First-principles data

CoFS in #10, at 300 K | r2SCAN meta-GGA | phonon frequency below which 50% of the heat is carried for a grain size of 100 nm: 114 cm⁻¹ | phonon frequency below which 90% of the heat is carried for a grain size of 100 nm: 231 cm⁻¹
BaF7GaMn in #15, at 300 K | r2SCAN+U | phonon frequency below which 50% of the heat is carried for a grain size of 100 nm: 43 cm⁻¹ | phonon frequency below which 90% of the heat is carried for a grain size of 100 nm: 304 cm⁻¹
Ba2MnNbO6 in I4/mmm, at 600 K | r2SCAN+U | phonon frequency below which 50% of the heat is carried for a grain size of 100 nm: 105 cm⁻¹ | phonon frequency below which 90% of the heat is carried for a grain size of 100 nm: 342 cm⁻¹
stibioclaudetite (AsO3Sb), at 300 K | r2SCAN+rVV10 | phonon frequency below which 50% of the heat is carried for a grain size of 100 nm: 51 cm⁻¹ | phonon frequency below which 90% of the heat is carried for a grain size of 100 nm: 206 cm⁻¹
Al2GaS6Sc in #15, at 300 K | r2SCAN meta-GGA | phonon frequency below which 50% of the heat is carried for a grain size of 100 nm: 66 cm⁻¹ | phonon frequency below which 90% of the heat is carried for a grain size of 100 nm: 393 cm⁻¹
BiCoTi in #216, at 600 K | r2SCAN meta-GGA | phonon frequency below which 50% of the heat is carried for a grain size of 100 nm: 77 cm⁻¹ | phonon frequency below which 90% of the heat is carried for a grain size of 100 nm: 205 cm⁻¹
CaVP2O7 in P-1, at 300 K | r2SCAN+U | phonon frequency below which 50% of the heat is carried for a grain size of 100 nm: 101 cm⁻¹ | phonon frequency below which 90% of the heat is carried for a grain size of 100 nm: 264 cm⁻¹
As2CdK4 in #166, at 300 K | r2SCAN+rVV10 | phonon frequency below which 50% of the heat is carried for a grain size of 100 nm: 35 cm⁻¹ | phonon frequency below which 90% of the heat is carried for a grain size of 100 nm: 88 cm⁻¹
cubic cadmium peroxide, at 300 K | r2SCAN meta-GGA | phonon frequency below which 50% of the heat is carried for a grain size of 100 nm: 81 cm⁻¹ | phonon frequency below which 90% of the heat is carried for a grain size of 100 nm: 169 cm⁻¹
ZrMoO4 in C2/m, at 600 K | r2SCAN+U | phonon frequency below which 50% of the heat is carried for a grain size of 100 nm: 121 cm⁻¹ | phonon frequency below which 90% of the heat is carried for a grain size of 100 nm: 294 cm⁻¹
silicon monosulfide (SiS) in #36, at 600 K | r2SCAN+rVV10 | phonon frequency below which 50% of the heat is carried for a grain size of 100 nm: 133 cm⁻¹ | phonon frequency below which 90% of the heat is carried for a grain size of 100 nm: 295 cm⁻¹
lead aluminate (PbAl2O4) in #40, at 300 K | r2SCAN meta-GGA | phonon frequency below which 50% of the heat is carried for a grain size of 100 nm: 160 cm⁻¹ | phonon frequency below which 90% of the heat is carried for a grain size of 100 nm: 501 cm⁻¹
KMnNaO2 in #66, at 300 K | r2SCAN+U | phonon frequency below which 50% of the heat is carried for a grain size of 100 nm: 84 cm⁻¹ | phonon frequency below which 90% of the heat is carried for a grain size of 100 nm: 282 cm⁻¹
HO8P2RbZn2 in #2, at 300 K | r2SCAN meta-GGA | phonon frequency below which 50% of the heat is carried for a grain size of 100 nm: 39 cm⁻¹ | phonon frequency below which 90% of the heat is carried for a grain size of 100 nm: 116 cm⁻¹
BaSr4O5 in C2/m, at 300 K | r2SCAN meta-GGA | phonon frequency below which 50% of the heat is carried for a grain size of 100 nm: 71 cm⁻¹ | phonon frequency below which 90% of the heat is carried for a grain size of 100 nm: 228 cm⁻¹
As2Rb2S6Zr in #147, at 300 K | r2SCAN+rVV10 | phonon frequency below which 50% of the heat is carried for a grain size of 100 nm: 41 cm⁻¹ | phonon frequency below which 90% of the heat is carried for a grain size of 100 nm: 127 cm⁻¹
half-Heusler CoGeV, at 300 K | r2SCAN meta-GGA | phonon frequency below which 50% of the heat is carried for a grain size of 100 nm: 140 cm⁻¹ | phonon frequency below which 90% of the heat is carried for a grain size of 100 nm: 259 cm⁻¹
BiCoZr in #216, at 300 K | r2SCAN meta-GGA | phonon frequency below which 50% of the heat is carried for a grain size of 100 nm: 83 cm⁻¹ | phonon frequency below which 90% of the heat is carried for a grain size of 100 nm: 177 cm⁻¹
Ga3LaO7Sr in #35, at 300 K | r2SCAN meta-GGA | phonon frequency below which 50% of the heat is carried for a grain size of 100 nm: 65 cm⁻¹ | phonon frequency below which 90% of the heat is carried for a grain size of 100 nm: 355 cm⁻¹
Ba2OP2Zn2 in #12, at 300 K | r2SCAN meta-GGA | phonon frequency below which 50% of the heat is carried for a grain size of 100 nm: 54 cm⁻¹ | phonon frequency below which 90% of the heat is carried for a grain size of 100 nm: 138 cm⁻¹
CrSiTe3 in R-3, at 300 K | r2SCAN+rVV10 | phonon frequency below which 50% of the heat is carried for a grain size of 100 nm: 54 cm⁻¹ | phonon frequency below which 90% of the heat is carried for a grain size of 100 nm: 85 cm⁻¹
NiPtS4 in P2/m, at 600 K | r2SCAN+rVV10 | phonon frequency below which 50% of the heat is carried for a grain size of 100 nm: 93 cm⁻¹ | phonon frequency below which 90% of the heat is carried for a grain size of 100 nm: 176 cm⁻¹
As4BeMgSn2 in #82, at 300 K | r2SCAN+rVV10 | phonon frequency below which 50% of the heat is carried for a grain size of 100 nm: 59 cm⁻¹ | phonon frequency below which 90% of the heat is carried for a grain size of 100 nm: 127 cm⁻¹
CuGd3S7Si in #173, at 300 K | r2SCAN meta-GGA | phonon frequency below which 50% of the heat is carried for a grain size of 100 nm: 44 cm⁻¹ | phonon frequency below which 90% of the heat is carried for a grain size of 100 nm: 115 cm⁻¹
Rh2O3 in Pbcn, at 600 K | r2SCAN meta-GGA | phonon frequency below which 50% of the heat is carried for a grain size of 100 nm: 134 cm⁻¹ | phonon frequency below which 90% of the heat is carried for a grain size of 100 nm: 236 cm⁻¹
O6PdSb2 in #136, at 300 K | r2SCAN meta-GGA | phonon frequency below which 50% of the heat is carried for a grain size of 100 nm: 114 cm⁻¹ | phonon frequency below which 90% of the heat is carried for a grain size of 100 nm: 211 cm⁻¹
Pr2O3 in Ia-3, at 300 K | r2SCAN meta-GGA | phonon frequency below which 50% of the heat is carried for a grain size of 100 nm: 63 cm⁻¹ | phonon frequency below which 90% of the heat is carried for a grain size of 100 nm: 138 cm⁻¹
arsenopyrite-type RhP2 in P21/c, at 600 K | r2SCAN meta-GGA | phonon frequency below which 50% of the heat is carried for a grain size of 100 nm: 124 cm⁻¹ | phonon frequency below which 90% of the heat is carried for a grain size of 100 nm: 225 cm⁻¹
Bi2GeNiO6 in #146, at 300 K | r2SCAN+U | phonon frequency below which 50% of the heat is carried for a grain size of 100 nm: 55 cm⁻¹ | phonon frequency below which 90% of the heat is carried for a grain size of 100 nm: 191 cm⁻¹
Al5Sb3Te3 in Pmm2, at 600 K | r2SCAN+rVV10 | phonon frequency below which 50% of the heat is carried for a grain size of 100 nm: 58 cm⁻¹ | phonon frequency below which 90% of the heat is carried for a grain size of 100 nm: 105 cm⁻¹
Al2GeLa6S14 in #143, at 600 K | r2SCAN meta-GGA | phonon frequency below which 50% of the heat is carried for a grain size of 100 nm: 37 cm⁻¹ | phonon frequency below which 90% of the heat is carried for a grain size of 100 nm: 74 cm⁻¹
Al3O14Si2Sr3Ta in #150, at 600 K | r2SCAN meta-GGA | phonon frequency below which 50% of the heat is carried for a grain size of 100 nm: 72 cm⁻¹ | phonon frequency below which 90% of the heat is carried for a grain size of 100 nm: 477 cm⁻¹